First-principles data

formula & system & theory & remark & energy relative to the R3m structure [meV/atom] \\
\hline
wurtzite CSi & wurtzite starting geometry & revTPSS & doubtful: it includes the strain energy of another functional's geometry & 3.43 \\